Simulation summary

[HSE] SiO2 on polar Al0.25Ga0.75N surfaces, Al atom (bonded to 4 N at 1.85 to 1.88 Å; 1.9 Å from the defect's centre; 1.5 Å into the Al0.25Ga0.75N from the interface at the N face (000-1) of Al0.25Ga0.75N) at an N dangling bond (backed by two Ga and one Al) (charge 0; spin moment 1 μB; 1.1 Å into the Al0.25Ga0.75N from the interface at the N face (000-1) of Al0.25Ga0.75N) in a stack (remark: one small model of the interface): IAO partial charge on Al in the ground state = 1.10 e
[HSE] bilayer of a-Al2O3 on top of a-InGaZn4O7, Al atom (bonded to 4 O at 1.68 to 1.77 Å; 3.4 Å from the defect's centre; 1.5 Å into the amorphous Al2O3 from the interface) at In on Al's site (charge 0; 0.9 Å into the amorphous Al2O3 from the interface) in a stack (remark: one small model of the interface): IAO partial charge on Al in the ground state = 1.29 e
[HSE] Al2O3 on Si(001), Al atom (bonded to 5 O at 1.79 to 2.05 Å; 2.1 Å from the defect's centre; 2.0 Å into the amorphous Al2O3 from the interface) at an O vacancy (charge +2; 2.8 Å into the amorphous Al2O3 from the interface) in a stack (remark: one small model of the interface; includes a wider rearrangement of the stack): IAO partial charge on Al in the ground state = 1.35 e
[HSE] Al2O3 on Al0.25Ga0.75N(0001), Al atom (bonded to 4 N at 1.89 to 1.92 Å; 3.7 Å from the defect's centre; 4.1 Å into the Al0.25Ga0.75N from the interface at the N face (000-1) of Al0.25Ga0.75N) at interstitial H (charge +1; 5.4 Å into the Al0.25Ga0.75N from the interface at the N face (000-1) of Al0.25Ga0.75N) in a stack (remark: one small model of the interface; the glass has partly ordered): IAO partial charge on Al in the ground state = 1.08 e